trigonal Ag24Li8Po5 (P-3, trigonal) by r²SCAN -> E_f -0.30 eV per atom